Calculated properties

dielectric-dependent r2SCAN hybrid on r2SCAN geometries run on cubic Si (space group Fd3̄m, #227), Cr_i at the undissociated 60° dislocation core, Burgers vector 1/2⟨110⟩, line along ⟨110⟩, glide plane (111), core structure: glide set, with a 5/7 ring and its core atoms paired along the line, one defect per 15.4 Å of line (remark: the same calculation in r2SCAN missed its lab check) finished: dislocation binding energy of the defect with charge +1, positive if attractive = 0.59 eV